First-principles data

TiTe2S (space group P21/m, #11) by r2SCAN+SOC (remark: doubtful: it includes the strain energy of another functional's geometry) -> energy of mixing ΔE_mix (reference states: TiS3 and TiTe3, both in space group P21/m) 18.36 meV/atom